- zinc oxide, Ag dopant on a Zn site (Ag_Zn), in its lowest form at each charge: HSE06 hybrid DFT (remark: not checked against measurements) relaxation volume (charge +1, Fermi level at the valence band top) 8.2 Å³, relaxation volume (charge +1, Fermi level at the conduction band bottom) 10.7 Å³, slope of the formation energy with tensile biaxial strain in the (001) plane (charge +1, Fermi level at the valence band top) -130 meV/%, slope of the formation energy with tensile strain under uniaxial stress along [100] (charge +1, Fermi level at the valence band top, minimum over orientations) -70 meV/%, slope of the formation energy with tensile strain under uniaxial stress along [100] (charge +1, Fermi level at the valence band top, maximum over orientations) -20 meV/%
- amorphous phase of In-Ga-Zn-O with 2:3:1 cation stoichiometry, In atom (bonded to 5 O at 2.05 to 2.24 Å), defect-free, quenched sample 4: r2SCAN meta-GGA (remark: such values missed their lab check, which had only other elements; a learned potential made the glass) quadrupole coupling C_Q of ¹¹⁵In 135 MHz, field-gradient asymmetry η 0.70